SevenNet-0 (machine-learned potential) predicts that the Ru-Ir-Ni compound Ru<sub>4</sub>IrNi<sub>2</sub> (P3m1) has an elastic stiffness coefficient c<sub>44</sub> of 36.54 GPa and a VRH Poisson's ratio of 0.422.